First-principles data

Calculations on HfGe2 (space group P6222) with r2SCAN meta-GGA yield a magnetic moment per atom of 0.00 Bohr magnetons per atom.
Calculations on Ta2Be3Zn (space group R-3m) with r2SCAN+rVV10 yield a magnetic moment per atom of 0.00 Bohr magnetons per atom.